Calculated properties

Q: What does r²SCAN give for Nb on Hf's site next to a vacancy of O in monoclinic HfO2 (space group P21/c) (on the O site with 4 Hf neighbours at a mean 2.20 Å, net spin 1 μB at charge -2 and 2 μB at charge -3, in a metastable form at charge -3) (remark: one charge would lose its carrier to a band; such energies were too low in their lab check)?
A: The vertical photoionization energy for electron emission from charge state -3 is 0.48 eV.